At the r²SCAN level, Zr2MnFe (space group P4/mmm) shows a ρλ along the worst axis of 9.90 ×10⁻¹⁶ Ω m² and a current spin polarization of 25 %.
At the r²SCAN level, La4AgGa3 (space group P4/mmm) shows a ρλ along the worst axis of 29.4 ×10⁻¹⁶ Ω m².
According to r²SCAN, Na5Au3 (space group I4/mcm) has a ρλ along the worst axis of 29.2 ×10⁻¹⁶ Ω m².
At the r²SCAN level, Cr5Rh6Si (space group Immm) shows a ρλ along the worst axis of 34.0 ×10⁻¹⁶ Ω m².
According to r²SCAN, AlB2-type U2Ti has a ρλ along the worst axis of 11.3 ×10⁻¹⁶ Ω m².
At the r²SCAN level, SrCuIn6 (space group P4/mmm) shows a ρλ along the worst axis of 29.6 ×10⁻¹⁶ Ω m².
According to r2SCAN+rVV10, TiSiTe (space group P4/nmm) has a ρλ along the worst axis of 125 ×10⁻¹⁶ Ω m².
At the r²SCAN level, CaTi2Sb2O (space group P4/mmm) shows a ρλ along the worst axis of 154 ×10⁻¹⁶ Ω m².
According to r²SCAN, Ca3CuIn3Si2 (space group P-62m) has a ρλ along the worst axis of 40.1 ×10⁻¹⁶ Ω m².
At the r²SCAN level, Sc2MgRh4Ga (space group R-3m) shows a ρλ along the worst axis of 16.1 ×10⁻¹⁶ Ω m².
At the r²SCAN level, Sr2Ni4Sb3As (space group P-4m2) shows a ρλ along the worst axis of 37.5 ×10⁻¹⁶ Ω m².
At the r2SCAN+rVV10 level, HfBi2 (space group I4/mcm) shows a ρλ along the worst axis of 50.1 ×10⁻¹⁶ Ω m².
At the r²SCAN level, La6In5Al (space group Immm) shows a ρλ along the worst axis of 36.6 ×10⁻¹⁶ Ω m².
At the r2SCAN+rVV10 level, SrAuBi2 (space group Cmcm) shows a ρλ along the worst axis of 87.0 ×10⁻¹⁶ Ω m².
At the r²SCAN level, CaCo4Sn4Ge2 (space group I-42m) shows a ρλ along the worst axis of 37.4 ×10⁻¹⁶ Ω m² and a current spin polarization of 17 %.
According to r²SCAN, TaRhPt (space group Imm2) has a ρλ along the worst axis of 15.5 ×10⁻¹⁶ Ω m².
According to r²SCAN, Pt3AuAs8 (space group R-3) has a ρλ along the worst axis of 29.7 ×10⁻¹⁶ Ω m².
According to r²SCAN, MgPtAl4 (space group Cmcm) has a ρλ along the worst axis of 21.6 ×10⁻¹⁶ Ω m².
According to r²SCAN, Ba2PdPt3 (space group R-3m) has a ρλ along the worst axis of 58.5 ×10⁻¹⁶ Ω m².
At the r²SCAN level, Y5TaRu6 (space group Immm) shows a ρλ along the worst axis of 13.5 ×10⁻¹⁶ Ω m².
At the r²SCAN level, Ba2CoRhGa6 (space group R-3m) shows a ρλ along the worst axis of 37.1 ×10⁻¹⁶ Ω m².
At the r²SCAN level, BaIrAl (space group Pnma) shows a ρλ along the worst axis of 32.4 ×10⁻¹⁶ Ω m².
At the r²SCAN level, La2Au4Ga3Sb (space group P-4m2) shows a ρλ along the worst axis of 29.8 ×10⁻¹⁶ Ω m².
At the r²SCAN level, SrAg2MnS4 (space group I-42m) shows a ρλ along the worst axis of 84.9 ×10⁻¹⁶ Ω m² and a current spin polarization of 5 %.
According to r²SCAN, La2InGe2 (space group P4/mbm) has a ρλ along the worst axis of 37.7 ×10⁻¹⁶ Ω m².
At the r²SCAN level, ZrNbSi (space group P4/nmm) shows a ρλ along the worst axis of 25.9 ×10⁻¹⁶ Ω m².
According to r²SCAN, SrMgIn2Ga2 (space group P-3m1) has a ρλ along the worst axis of 18.5 ×10⁻¹⁶ Ω m².
At the r²SCAN level, HoNiB4 (space group I4/mmm) shows a ρλ along the worst axis of 23.3 ×10⁻¹⁶ Ω m².
According to r²SCAN, PdPt3Ge4 (space group Pm) has a ρλ along the worst axis of 22.6 ×10⁻¹⁶ Ω m².
At the r²SCAN level, ZrCuAl (space group Imma) shows a ρλ along the worst axis of 18.3 ×10⁻¹⁶ Ω m² and a current spin polarization of -6 %.
At the r²SCAN level, La2NiIr4Ga3 (space group P-4m2) shows a ρλ along the worst axis of 52.6 ×10⁻¹⁶ Ω m² and a current spin polarization of 15 %.
At the r²SCAN level, V4Sn2CN (space group P-3m1) shows a ρλ along the worst axis of 46.7 ×10⁻¹⁶ Ω m².